1. OH-functionalized amorphous InGaZnO4 (6.9 groups/nm²), reaction OH* + NH3 → NH2* + H2O (surface group's replacement), lateral cell size 1.16 nm²: rev-vdW-DF2//r2SCAN+rVV10 (remark: not checked against measurements; one patch of a glass that a learned potential made) reactant adsorption energy (negative if bound) -0.94 eV, energy of reaction ΔE_r (reactants and products both separated) 0.26 eV, E(adsorbed products before desorption) − E(separated reactants) -0.71 eV, energy required to desorb the gaseous product 0.97 eV